Computed values

(11-20)-oriented rhombohedral Ga4Ni3Sr3 surface (R3m, #160), 5.1 Å thick
functional: HSE
mean density of states in a window of roughly ±0.2 eV centred on E_F: 0.603 states/eV per atom

(001)-oriented monoclinic Al3Y2Si2 surface (C2/m, #12), 12.9 Å thick
functional: r²SCAN+SOC
mean density of states in a window of roughly ±0.2 eV centred on E_F: 0.379 states/eV per atom

(11-20)-oriented hexagonal Ti2CSb surface (P6_3/mmc, #194), 8.0 Å thick
functional: SOGGA
remark: doubtful
mean density of states in a window of roughly ±0.2 eV centred on E_F: 0.616 states/eV per atom

FeCuSb, (100) slab, t ≈ 8 Å, outermost Cu atoms replaced with Mn
functional: r²SCAN
mean density of states in a window of roughly ±0.2 eV centred on E_F: 0.700 states/eV per atom
degree of spin polarisation around E_F: -38.39 %
max. atomic spin moment m_s: 3.939 μ_B

(100)-oriented tetragonal Ni2Co4Ru surface (I4mm, #107), 3.8 Å thick
functional: PBEsol+SOC
mean density of states in a window of roughly ±0.2 eV centred on E_F: 1.542 states/eV per atom
max. atomic spin moment m_s: 1.899 μ_B
maximum absolute local orbital moment: 0.108 μ_B

(100)-oriented tetragonal BiYBa surface (I4/mmm, #139), 7.3 Å thick
functional: GAM
mean density of states in a window of roughly ±0.2 eV centred on E_F: 1.210 states/eV per atom

TaV5W4 (P4/mmm), (110) surface, 8.7 Å film
functional: GGA-PBEsol
mean density of states in a window of roughly ±0.2 eV centred on E_F: 1.015 states/eV per atom

SrCaAuAl (Amm2)
functional: MS-PBEl
mean density of states in a window of roughly ±0.2 eV centred on E_F: 0.803 states/eV per atom
⟨v_F⟩: 4.447 10⁵ m/s

RuAl8, (100) film, about 13 Å thick ({110} on the underlying cubic axes), with Ga for the outermost Al
functional: N12
mean density of states in a window of roughly ±0.2 eV centred on E_F: 0.446 states/eV per atom

(001)-oriented monoclinic In3Au4Pd2 surface (C2/c, #15), 5.1 Å thick
functional: GGA-PBEsol
remark: doubtful
mean density of states in a window of roughly ±0.2 eV centred on E_F: 0.497 states/eV per atom

(11-20)-oriented hexagonal MoZnN2 surface (P6_3mc, #186), 5.8 Å thick
functional: GGA-PBEsol
mean density of states in a window of roughly ±0.2 eV centred on E_F: 0.437 states/eV per atom

GaInYLa, (110) slab, ~8 Å thick
functional: HSE
mean density of states in a window of roughly ±0.2 eV centred on E_F: 0.901 states/eV per atom

(10-11)-oriented rhombohedral Ag6Pt7 surface (R-3m, #166), 4.5 Å thick
functional: HSE
mean density of states in a window of roughly ±0.2 eV centred on E_F: 0.539 states/eV per atom

(11-20)-oriented rhombohedral AlCu3Ni surface (R3m, #160), 7.8 Å thick
functional: r²SCAN
mean density of states in a window of roughly ±0.2 eV centred on E_F: 0.439 states/eV per atom
degree of spin polarisation around E_F: -16.45 %
max. atomic spin moment m_s: 0.622 μ_B

orthorhombic CoCr5 (Cmmm, #65)
functional: DFT-LDA
mean density of states in a window of roughly ±0.2 eV centred on E_F: 1.723 states/eV per atom
max. atomic spin moment m_s: 0.000 μ_B

(10-10)-oriented hexagonal In2Rh surface (P-62m, #189), 6.4 Å thick
functional: HISS
remark: doubtful
mean density of states in a window of roughly ±0.2 eV centred on E_F: 0.529 states/eV per atom

rhombohedral AuBaO2 (R-3m, #166)
functional: optB86b-vdW
mean density of states in a window of roughly ±0.2 eV centred on E_F: 1.524 states/eV per atom
⟨v_F⟩: 1.507 10⁵ m/s

(11-20)-oriented rhombohedral PdY2Se surface (R-3m, #166), 5.9 Å thick
functional: GGA-PBEsol
mean density of states in a window of roughly ±0.2 eV centred on E_F: 0.617 states/eV per atom

(11-20)-oriented hexagonal Rh3Cr surface (P-6m2, #187), 4.0 Å thick
functional: r²SCAN+rVV10
mean density of states in a window of roughly ±0.2 eV centred on E_F: 1.349 states/eV per atom

ScMnGe (P4/nmm)
functional: r²SCAN
mean density of states in a window of roughly ±0.2 eV centred on E_F: 0.502 states/eV per atom
degree of spin polarisation around E_F: 5.00 %
max. atomic spin moment m_s: 2.610 μ_B

La2Rh2Pd (P4/mbm), (100) surface, 11.0 Å film
functional: HSE
mean density of states in a window of roughly ±0.2 eV centred on E_F: 0.319 states/eV per atom

NbPd8 (I4/mmm)
functional: rev-vdW-DF2
mean density of states in a window of roughly ±0.2 eV centred on E_F: 0.822 states/eV per atom

(001)-oriented monoclinic Al4Cu2Co surface (C2/m, #12), 8.0 Å thick
functional: BEEF-vdW
mean density of states in a window of roughly ±0.2 eV centred on E_F: 0.504 states/eV per atom

(100)-oriented tetragonal Ni3Sb surface (I4/mmm, #139), 9.2 Å thick
functional: HISS
mean density of states in a window of roughly ±0.2 eV centred on E_F: 0.490 states/eV per atom

(100)-oriented D022 Ni3Ta surface (I4/mmm, #139), 3.6 Å thick
functional: r²SCAN+rVV10
mean density of states in a window of roughly ±0.2 eV centred on E_F: 1.306 states/eV per atom

Ti2InS (R3m)
functional: r²SCAN
mean density of states in a window of roughly ±0.2 eV centred on E_F: 0.771 states/eV per atom
⟨v_F⟩: 2.655 10⁵ m/s

(001)-oriented orthorhombic NiCa2 surface (Cmcm, #63), 9.9 Å thick
functional: GGA-PBEsol
mean density of states in a window of roughly ±0.2 eV centred on E_F: 0.749 states/eV per atom

tetragonal NbHf2Te2 (I4/mmm, #139)
functional: rev-vdW-DF2
mean density of states in a window of roughly ±0.2 eV centred on E_F: 0.478 states/eV per atom

CoPtNiSi3 (R3m), (11-20) surface, 5.6 Å film
functional: r²SCAN+rVV10
remark: doubtful: the cells may differ in a second way, such as a distortion that only some of them made, so their differences needn't come from the stated change
mean density of states in a window of roughly ±0.2 eV centred on E_F: 0.590 states/eV per atom

(010)-oriented monoclinic Sn3Pd2Ca3 surface (C2/m, #12), 6.9 Å thick
functional: r²SCAN
mean density of states in a window of roughly ±0.2 eV centred on E_F: 0.520 states/eV per atom

(110)-oriented tetragonal Sn2InCu surface (P4/mmm, #123), 11.3 Å thick
functional: vdW-DF3-opt1
mean density of states in a window of roughly ±0.2 eV centred on E_F: 0.504 states/eV per atom

Ni5GaSe2 (I4/mmm), sheet, 2 layers
functional: HSE
mean density of states in a window of roughly ±0.2 eV centred on E_F: 0.302 states/eV per atom